Calculated properties

We ran DFT-PBEsol on trigonal CrVGeC in No. 164 (face: (0 0 1)) and found that its A({001})/A$_{total}$ from the Wulff construction is 9.8 %.
When tetragonal intermetallic Pm$_{2}$Eu in No. 139 is calculated with DFT-r2SCAN, the A({001})/A$_{total}$ from the Wulff construction is 18.6 %.
We ran r2SCAN+rVV10 on tetragonal CdLi$_{2}$SiSe$_{4}$ in No. 121 (remark: with most of the surface rearranged) and found that its A({001})/A$_{total}$ from the Wulff construction is 6.7 %.
We ran r2SCAN+rVV10 on tetragonal copper beryllium gallium selenide CuBe$_{2}$GaSe$_{4}$ in No. 121 and found that its A({001})/A$_{total}$ from the Wulff construction is 0.4 %.
We ran r2SCAN+rVV10 on stannite SnHgCu$_{2}$Se$_{4}$ in No. 121 and found that its A({001})/A$_{total}$ from the Wulff construction is 21 %.
When tetragonal AgBa$_{2}$O$_{2}$Br$_{2}$ in No. 139 is calculated with r2SCAN+rVV10, the A({001})/A$_{total}$ from the Wulff construction is 57.1 %.
We ran DFT-r2SCAN on Ba2MoO4 in I4/mmm and found that its A({001})/A$_{total}$ from the Wulff construction is 48.2 %.
We ran r2SCAN+rVV10 on Lu5Pd2Bi in I4/mcm and found that its A({001})/A$_{total}$ from the Wulff construction is 14 %.